First-principles data

1. Pb₂Co₃Fe₃C₂ [No. 47], under biaxial strain of +1.5% in the (100) plane: optB86b-vdW magnetic moment 0.59 μB per atom
2. Mn2Fe5 [R-3m], +1.5% uniaxial strain along [0001]: r²SCAN (remark: doubtful) theoretical energy band gap 0.00 eV